Calculated properties

| Compound | Symmetry | Functional | Lowest zone-centre optic mode frequency (negative when imaginary) [cm⁻¹] |
|---|---|---|---|
| AuInS₂ | P3m1 | DFT-PBE | 25.58 |